First-principles data

HSE06 ΔSCF on r2SCAN+rVV10 geometries run on amorphous HfO2 surface at a coverage of 6.7 OH per nm², surface Hf atom (bonded to 5 O; 3.1 Å below the adsorbate-free surface's top heavy atom) beside reacted SiH2 (turned into H3OSi (with OH from the slab, on O)), surface coverage 0.84 nm⁻² (remark: its lab check passed, but had no case like this; one small patch, and a learned potential made the glass; its calibration, in a metal, may not carry over; other products may be lower; less sure, as electrons probably drifted into a level that the hole pulls down; less sure for a transition metal in a compound) finished: Hf 4f7/2 BE (vs. E_vac of the adsorbate-free surface, one-point calibration to experiment) = 20.16 eV